Simulation summary

rhombohedral PbPdF6 [No. 148]
functional: HSE
computed Eg (direct): 3.61 eV
computed band gap with SOC: 3.38 eV

rhombohedral RbK2Au3P2 [No. 166]
functional: Boltzmann equation in r2SCAN+rVV10
fraction of the phonon thermal conductivity carried by interband tunneling at 300 K (r2SCAN BTE): 10.11 %
lattice thermal conductivity anisotropy ratio κ_max/κ_min at 300 K (BTE, r2SCAN): 1.03
lowest directional κL at 300 K (r2SCAN, phonon BTE): 0.76 W/m-K
average relative linewidth ⟨Γ/ω⟩ at 300 K from the r2SCAN phonon Boltzmann equation: 3.74 %
Tr(κL)/3 at 300 K from DFT (r2SCAN) and the Boltzmann transport equation: 0.77 W/m-K

cubic LiSr4B3N6(110) surface [No. 229]
functional: r2SCAN+rVV10
remark: may be polar
specific surface energy: 1.44 J/m2

rhombohedral SrAl2As2O7 [No. 167]
functional: r²SCAN
ion-clamped dielectric constant (r²SCAN): 2.95

monoclinic Ag2In2Te3S(11-1) surface [No. 5]
functional: r2SCAN+rVV10
specific surface energy: 0.41 J/m2

rhombohedral Cr2Sb2O11 [No. 155]
functional: HSE06+D3
remark: with a line 85% as strong at 986 cm⁻¹
ω of the strongest Raman mode in HSE06: 327 cm^-1

Ti2NbSn [Fm-3m]
functional: r²SCAN
average volume per atom: 17.8 Å^3/atom

hexagonal Y10Sn3Sb3 [No. 189]
functional: r²SCAN
shear elastic modulus: 45 GPa
E-modulus: 110 GPa